DFT results

1. In$_{3}$Zr$_{3}$TiSe$_{8}$ [R$\bar{3}$m]: r²SCAN+rVV10 volume 25.3 Å³ per atom
2. Zr$_{8}$In [I4/mmm]: r2SCAN volume 23.0 Å³ per atom
3. Li4VCl6F [R3m]: r²SCAN+U volume 21.5 Å³ per atom
4. Fe5NiRh2 [I4/mmm]: r2SCAN volume 12.5 Å³ per atom
5. Rh$_{2}$NiGa [Fm$\bar{3}$m]: r2SCAN volume 13.0 Å³ per atom
6. TlCu6O8Cl [Fm-3m]: r2SCAN volume 12.1 Å³ per atom
7. TaMnIr$_{2}$ [I4/mmm]: r2SCAN volume 15.1 Å³ per atom
8. Ca$_{6}$PtAu$_{5}$ [Cmmm]: r2SCAN volume 22.9 Å³ per atom
9. CsRb2PuI8 [P2/m]: r²SCAN+rVV10 volume 43.4 Å³ per atom
10. Eu$_{3}$Mg$_{5}$Ge$_{5}$ [Pnma]: r2SCAN volume 22.8 Å³ per atom
11. K2TlNpS4 [P2/m]: r²SCAN+rVV10 volume 27.4 Å³ per atom
12. Cr$_{2}$Pd$_{3}$Pt$_{3}$ [Pmmm]: r2SCAN volume 14.8 Å³ per atom
13. Sc$_{4}$Co [I4/m]: r2SCAN volume 21.2 Å³ per atom
14. CoPt9Sn2 [P4/mmm]: r2SCAN volume 15.7 Å³ per atom
15. Eu$_{3}$TaO$_{6}$ [R$\bar{3}$]: r2SCAN volume 15.5 Å³ per atom
16. TlHg2InF8 [P-1]: r2SCAN volume 16.4 Å³ per atom